When C12H11NO3S2 [P2_1, no. 4] is calculated with r²SCAN+rVV10, the dNN(C–H) is 1.08 angstrom, the dNN(C–O) is 1.19 angstrom, the minimum C–C interatomic distance is 1.35 angstrom, the dNN(C–N) is 1.36 angstrom, the dNN(O–N) is 1.37 angstrom and the dNN(C–S) is 1.66 angstrom.
When Li2MnV(P2O7)2 [P1, no. 1] is calculated with r²SCAN+U, the Curie temp. is 17 K, the magnetic transition temperature from mean-field theory (MFT) is 32 K, the Weiss temperature θW is 28 K, the energy width of the spin-wave spectrum is 11 meV, the magnon stiffness constant D is 14 meV Å² and the magnetic exchange stiffness (Aex) is 0.13 pJ/m.